Computed values

formula	system	functional	remark	change in transition-state energy from the clean surface, with both energies relative to the gas [eV]
surface reaction H₂(ad) → 2 H(ad) on Mo(110) with coadsorbed acetylacetonate (acac) at 1.7 nm⁻²	1.75 nm² cell, acac: acetylacetonate	optB88-vdW//rev-vdW-DF2	the same calculation in rev-vdW-DF2 missed its lab check on clean surfaces' barriers; the search may have missed a lower arrangement of the layer; the clean surface's cell may differ in width	0.03
H₂O₂* → OOH* + H* on Rh(111) already carrying 3.0 × 10¹⁴ PF₃/cm²	simulation cell of 1.01 nm² in the surface plane	rev-vdW-DF2	this method missed its lab check on clean surfaces' barriers; only an estimate, as no saddle converged; the clean surface's value is doubtful; further bonds break past the saddle	-0.03
the reaction Ru(EtCp)(dmpd)* → Ru(dmpd)* + (EtCp)* on Ru(0001) precovered with 7.5 NH per nm²	1.59 nm² cell, dmpd: 2,4-dimethylpentadienyl	optB88-vdW//rev-vdW-DF2	the same calculation in rev-vdW-DF2 missed its lab check on clean surfaces' barriers; the layer has a lower arrangement that the search missed; DFT didn't follow the whole path; it binds differently on the clean surface; the clean surface's value is doubtful	1.08
reaction HCHO* → CH₂* + O* on Ir(111) precovered with 1.9 hfac per nm²	1.61 nm² cell, hfac: hexafluoroacetylacetonate	RPBE//rev-vdW-DF2	the clean surface's cell may differ in width	0.65